InBP2 (P-4m2) was studied in PET-OMat-S (machine-learned potential), where its bulk modulus equals 93 GPa.